DFT results

* orthorhombic Fe$_{2}$CoNi in No. 51, under biaxial strain of +1% in the (010) plane: PBEsol magnetic moment 1.78 μB/atom